DFT results

At the RPBE level, an O vacancy close to the interface of a HfO<sub>2</sub>/SiO<sub>2</sub> gate stack on Si<sub>0.75</sub>Ge<sub>0.25</sub>(001) biaxially strained to match Si (0.3 Å into the Si0.75Ge0.25 from interface 1, the upper (001) face of Si0.75Ge0.25 against SiO2, total charge 0, reaction: Si-Si + H2S → Si-SH + H-Si) (remark: one path at one site in one model; an end point may not be fully relaxed; not checked against measurements) shows an IS energy referenced to the separated reactants, neutral site and gas-phase H<sub>2</sub>S of -0.22 eV.